Calculated properties

amorphous W64B20N16 with one added In atom, seeded in the largest open-volume sites and relaxed, site-averaged by DFT (r2SCAN) (remark: a learned potential made the glass) -> Bader charge of In (at rest) 0.50 e, Bader volume of In (at rest) 16.0 Å³, magnetic moment of In (at rest) 0 μB, distance from In to its nearest atom (at rest) 2.40 Å
RuTi (Pm-3m, no. 221), indium substitutional on ruthenium (InRu) by DFT (r2SCAN) -> Bader charge of In -0.53 e, magnetic moment of In 0 μB, relaxation volume 7.4 Å³, shortest In-Ti distance 2.74 Å, shortest In-Ru distance 3.06 Å
iridium dioxide (P42/mnm, no. 136), vacancy-mediated indium diffusion, Ir-site substitutional–vacancy pair, vacancy also on the Ir site by DFT (r2SCAN) -> Bader charge of In (in the lowest state) 2.05 e, magnetic moment of In (in the lowest state) 0 μB, relaxation volume (in the lowest state) 2.3 Å³, shortest In-O distance (in the lowest state) 2.06 Å
bixbyite indium(III) oxide (Ia-3, no. 206), carbon-titanium pair (CO–TiIn), net charge +1, at the In lattice position having 6 O atoms 2.13 to 2.23 Å away by DFT (r2SCAN) -> Bader charge of In (one atom 3.0 Å from the defect's centre, the higher in value of 2 sorts there) 1.89 e, Bader charge of O (one atom 3.7 Å from the defect's centre) -1.28 e, Bader charge of In (one atom 3.7 Å from the defect's centre) 1.94 e, Bader charge of In (one atom 3.8 Å from the defect's centre) 1.93 e, Bader charge of O (mean over 2 atoms 3.8 Å from the defect's centre) -1.28 e, Bader charge of In (one atom 3.9 Å from the defect's centre) 1.89 e